| Crystal | Case | Functional | Remark | Isotropic ⁹⁹Tc hyperfine coupling a [MHz] | Axial ⁹⁹Tc hyperfine coupling b (A∥ = a + 2b) [MHz] |
|---|---|---|---|---|---|
| β-Si3N4 | Tc_Si, charge -2, spin 1/2, about C1 symmetry, nucleus: Tc with 5 N at 1.96 to 2.45 Å, part of the defect and with the most spin | r2SCAN on HSE06 geometries | transition-metal guests' couplings missed their lab check; the orbital term is left out, and may be large | -260 | -96.7 |